Formula & Space group & Theory & Remark & Highest phonon wavenumber at q = 0 (without LO–TO splitting) [cm^-1] \\
\hline
skutterudite CoAs3 & Im-3 & PET-OMAD, harmonic, on a structure that the potential relaxed and DFT didn't & without LO-TO splitting & 321 \\